DFT results

Task: estimate the r²SCAN result for the C(N) defect (next to 3 Mo and 3 Ru) in molybdenum chromium ruthenium nitride (Mo₂CrRuN₄) (P-3m1) (1 in 16).
Answer: lattice parameter a 2.877 Å, lattice parameter c 10.93 Å, doped-site bond distance d_avg, averaged over the 6 nearest neighbours 2.145 Å and per-atom volume change ΔV/V0 3.121 %

Q: What does HSE06 give for strontium gallium tantalate (Fm-3m)?
A: The lattice parameter a is 7.888 Å.

Task: estimate the r²SCAN result for intermetallic AuAg₆In₂ (C2/m).
Answer: lattice parameter a 9.481 Å, b lattice parameter 4.137 Å, lattice parameter c 8.945 Å, density 10.86 g/cm^3, avg. NN distance rNN 2.906 Å and lattice angle β of the conventional cell 110.6 deg

Task: estimate the r²SCAN result for sodium zirconium titanium fluoride (NaZr₂TiF₁₁) (C2/m).
Answer: lattice parameter a 9.206 Å, b lattice parameter 6.782 Å and lattice parameter c 7.842 Å

Q: What does r²SCAN give for the Fe(V) defect in D022 vanadium trialuminide (I4/mmm) (1 in 9)?
A: The lattice parameter a is 3.752 Å, the lattice parameter c is 8.186 Å, the doped-site bond distance d_avg, averaged over the 12 nearest neighbours is 2.732 Å and the per-atom volume change ΔV/V0 is -0.248 %.

Task: estimate the r²SCAN result for Sr₂ZnAsBi (P-1).
Answer: lattice parameter a 4.540 Å, b lattice parameter 7.743 Å and lattice parameter c 9.559 Å

Task: estimate the PBEsol result for vanadium (Im-3m).
Answer: lattice parameter a 2.959 Å
In experiments on it, a = 3.028 Å (contains 0.038 wt% O and 0.021 wt% N, X-ray diffraction).

Q: What does HSE06 give for sodium nickel oxide (Na₂NiO₃) (C2/m)?
A: The lattice parameter a is 5.118 Å, the b lattice parameter is 8.879 Å, the lattice parameter c is 5.568 Å, the density is 4.226 g/cm^3, the avg. NN distance rNN is 2.007 Å and the lattice angle β of the conventional cell is 108.5 deg.

Q: What does r²SCAN give for the Pb(Ag) defect in silver mercury gallium sulfide (AgHg₂GaS₄) (I-42m) (1 in 4)?
A: The lattice parameter a is 5.956 Å, the lattice parameter c is 11.12 Å, the doped-site bond distance d_avg, averaged over the 4 nearest neighbours is 2.830 Å and the per-atom volume change ΔV/V0 is 3.692 %.

Q: What does PBEsol give for the Na(Ni) defect in nickel aluminate (I4₁/amd) (1 in 4)?
A: The lattice parameter a is 5.735 Å, the lattice parameter c is 8.128 Å, the doped-site bond distance d_avg, averaged over the 4 nearest neighbours is 2.060 Å and the per-atom volume change ΔV/V0 is 1.765 %.

Task: estimate the r²SCAN result for intermetallic YPd₆Ga₄ (P-6m2).
Answer: lattice parameter a 7.312 Å and lattice parameter c 3.849 Å

Q: What does r²SCAN give for intermetallic TiAl₂ (P6₃/mmc)?
A: The lattice parameter a is 5.115 Å and the lattice parameter c is 8.370 Å.

Task: estimate the r²SCAN result for Bi₂Si₃O₉ (P6₃/m).
Answer: lattice parameter a 6.844 Å and lattice parameter c 9.510 Å

Task: estimate the r²SCAN result for ordered Ga₀.₃₇₅Al₀.₆₂₅As₀.₈₇₅Sb₀.₁₂₅ (Cm).
Answer: lattice parameter a 13.45 Å, b lattice parameter 4.058 Å and lattice parameter c 14.05 Å

Q: What does r²SCAN give for Co substituting for Ni (6-fold site) in La3Ni7Cu2 (C2/m) (1 in 21)?
A: The lattice parameter a is 8.780 Å, the b lattice parameter is 5.073 Å, the lattice parameter c is 8.744 Å, the doped-site bond distance d_avg, averaged over the 6 nearest neighbours is 2.561 Å and the per-atom volume change ΔV/V0 is -0.174 %.

Q: What does r²SCAN give for MgNiIn5 (P4/mmm)?
A: The lattice parameter a is 4.484 Å and the lattice parameter c is 7.662 Å.

Q: What does r²SCAN give for a sheet of InSbSe₃?
A: The lattice parameter a is 3.946 Å, the b lattice parameter is 6.927 Å and the separation of the outermost nuclei along the surface normal is 6.942 Å.

Q: What does r²SCAN give for CdSbO₃ (R3)?
A: The lattice parameter a is 5.668 Å and the lattice parameter c is 14.58 Å.

Q: What does r²SCAN give for the Sn(In) defect in tetragonal silver indium selenide (1 in 8)?
A: The lattice parameter a is 6.153 Å, the lattice parameter c is 11.96 Å, the doped-site bond distance d_avg, averaged over the 4 nearest neighbours is 2.697 Å and the per-atom volume change ΔV/V0 is 0.828 %.

Q: What does r²SCAN give for intermetallic PtPd₃ (I4/mmm)?
A: The lattice parameter a is 3.921 Å and the lattice parameter c is 7.790 Å.

Task: estimate the r²SCAN result for the Nb(Pt) defect in platinum ditelluride (P-3m1) (16.7% Nb).
Answer: lattice parameter a 3.961 Å, lattice parameter c 6.006 Å, doped-site bond distance d_avg, averaged over the 6 nearest neighbours 2.828 Å and per-atom volume change ΔV/V0 5.659 %

Task: estimate the r²SCAN result for the Se(Sb) defect (8-fold site) in barium tin zinc antimonide (BaSnZnSb₂) (Cc) (1 in 12).
Answer: lattice parameter a 4.823 Å, b lattice parameter 17.57 Å, lattice parameter c 7.448 Å, doped-site bond distance d_avg, averaged over the 8 nearest neighbours 3.182 Å and per-atom volume change ΔV/V0 -0.684 %

Q: What does r²SCAN give for intermetallic Ba₆IrPtAu₂ (R3)?
A: The lattice parameter a is 7.974 Å and the lattice parameter c is 22.15 Å.

Task: estimate the r²SCAN result for the Ir(Co) defect in yttrium ruthenium cobalt silicide (Y₂Ru₃CoSi₄) (P-4m2) (1 in 4).
Answer: lattice parameter a 4.097 Å, lattice parameter c 9.637 Å, doped-site bond distance d_avg, averaged over the 4 nearest neighbours 2.404 Å and per-atom volume change ΔV/V0 0.660 %